- wurtzite GaN [P63mc], Mg on Ga's site next to Mn on Ga's site, charge +1, spin 1, about Cs symmetry, nucleus: Ga with 4 N at 1.93 to 2.05 Å, 3.19 Å from the atom with the most spin: DFT-HSE06 (remark: the isotropic part lacks core polarization) A_iso(⁶⁹Ga) 25.4 MHz, Ga-69 dipolar hyperfine constant A_dip (A∥ = A_iso + 2A_dip) 1.56 MHz
- cubic GaP, V_Ga-Si_Ga, charge 0, spin 1, about Cs symmetry, nucleus: Ga with 4 P at 2.35 to 2.38 Å, 2.35 Å from the atom with the most spin, mean of 2 alike: PBEsol on HSE06 geometries (remark: the isotropic part lacks core polarization) A_iso(⁶⁹Ga) -12.7 MHz, Ga-69 dipolar hyperfine constant A_dip (A∥ = A_iso + 2A_dip) 1.75 MHz
- monoclinic Ga2O3, Br_O, charge +2, spin 1/2, on the O site with 3 Ga at a mean 1.91 Å, about C1 symmetry, nucleus: Ga with 5 O at 1.90 to 2.07 Å and 1 Br at 2.49 Å, 3.83 Å from the atom with the most spin: r²SCAN on HSE06 geometries (remark: this charge is never the stable one; the isotropic part lacks core polarization; in a test radical the isotropic part was over 25% off the all-electron value) A_iso(⁶⁹Ga) -9.93 MHz, Ga-69 dipolar hyperfine constant A_dip (A∥ = A_iso + 2A_dip) 0.29 MHz
- periclase (MgO), Na_Mg-Ga_Mg, charge -1, spin 1/2, about C2v symmetry, nucleus: Ga with 6 O at 2.08 to 2.29 Å, part of the defect and with the most spin: PBEsol on HSE06 geometries (remark: this charge is never the stable one; the isotropic part lacks core polarization) A_iso(⁶⁹Ga) 6438 MHz, Ga-69 dipolar hyperfine constant A_dip (A∥ = A_iso + 2A_dip) 3.85 MHz
- cubic GaAs, N_As-Ga_As, charge -1, spin 1/2, about C1 symmetry, nucleus: Ga with 1 N at 2.07 Å, 1 Ga at 2.43 Å and 2 As at 2.56 to 2.59 Å, 2.43 Å from the atom with the most spin: r²SCAN on HSE06 geometries (remark: the isotropic part lacks core polarization; in a test radical the isotropic part was over 25% off the all-electron value) A_iso(⁶⁹Ga) 81.8 MHz, Ga-69 dipolar hyperfine constant A_dip (A∥ = A_iso + 2A_dip) 10.8 MHz
- InGaZnO4 [P2/m, #10], Rh_Ga, Ga and Zn ordered in rows, charge -1, spin 1/2, about Cs symmetry, nucleus: Ga with 5 O at 1.87 to 2.15 Å, 5.51 Å from the atom with the most spin: DD-PBE0 on HSE06 geometries (remark: rough, as it's sensitive to the k-mesh; the isotropic part lacks core polarization) A_iso(⁶⁹Ga) 5.80 MHz, Ga-69 dipolar hyperfine constant A_dip (A∥ = A_iso + 2A_dip) 0.46 MHz